Calculated properties

crystal & space group & case & theory & surface energy [J/m²] \\
\hline
Sn5S6 (tin sulfide) & C2/m, No. 12 & (010) slab, 11.2 Å thick film & r2SCAN & 0.41 \\
(100)-oriented GaMgNO surface & Pca2_1, No. 29 & 8.4 Å thick film & r2SCAN & 1.66 \\
Ti-Nb-Ru compound Ti4NbRu5 & P4/mmm, No. 123 & (110) slab, 4.3 Å thick film & MACE-MPA-0 (machine-learned potential) & 2.18 \\
Ba-Y-In compound BaY4In5 & P4/mmm, No. 123 & (110) slab, 8.0 Å thick film & r2SCAN+SOC & 0.81 \\